Computed values

Task: estimate the PBEsol result for a neutral rubidium-site vacancy in Rb2ScAgF6 in Fm-3m (30-atom supercell) (remark: doubtful: two programs disagree under PBEsol).
Answer: cell spin magnetic moment 0.273 Bohr magnetons

Q: What does r2SCAN give for Ba2SrTaO6 in C2/m?
A: The closest atom–atom distance is 1.990 Å.

Task: estimate the PBEsol+SOC result for ScTaGa in P4/nmm.
Answer: formation energy -0.40 eV per atom

Q: What does r2SCAN give for a lead atom occupying a zirconium lattice site (17-fold site) in Zr5Ga3O in P63/mcm (site fraction 1/20)?
A: The ΔE_sub is 2.39 eV.